DFT results

Ce3SnO8 (Pm-3m) was studied in HSE06 hybrid DFT (remark: doubtful: the cell and its end members may not have kept one structure), where its CeO2–SnO2 mixing energy (Fm-3m endmembers as reference) equals 89.35 meV per atom.